Calculated properties

[ωB97X-D3(BJ)] product complex of the gas-phase ligand exchange Ti(CH3)2Cp2 + Zn(C2H5)2 → Ti(C2H5)(CH3)Cp2 + Zn(C2H5)(CH3), singlet: Ti-C distance (bond that the reaction breaks) = 4.77 Å, Ti-C Mayer bond order (bond that the reaction breaks) = 0.00, Zn-C distance (bond that the reaction breaks) = 3.20 Å, Zn-C Mayer bond order (bond that the reaction breaks) = 0.06, Ti-C distance (bond that the reaction forms) = 2.16 Å, Ti-C Mayer bond order (bond that the reaction forms) = 1.01
[ωB97X-D3(BJ)] bimolecular gas-phase exchange TiBr4 + In(CH3)3 → Ti(CH3)Br3 + In(CH3)2Br: Ti-C distance (new bond in the first product) = 2.01 Å, Ti-C Mayer bond order (new bond in the first product) = 1.23, Hirshfeld charge on the Ti in the first product = 0.37 e, In-Br distance (new bond in the second product) = 2.49 Å, In-Br Mayer bond order (new bond in the second product) = 0.93, Hirshfeld charge on the In in the second product = 0.59 e
[ωB97X-D3(BJ)] transition state of the gas-phase protolysis Ti(CH3)(NH2)Cp2 + NH3 → Ti(NH2)2Cp2 + CH4, singlet path: Ti-C distance (breaking bond) = 3.03 Å, Ti-C Mayer bond order (breaking bond) = 0.45, H-N distance (breaking bond) = 1.09 Å, H-N Mayer bond order (breaking bond) = 0.70, Ti-N distance (forming bond) = 2.21 Å, Ti-N Mayer bond order (forming bond) = 0.59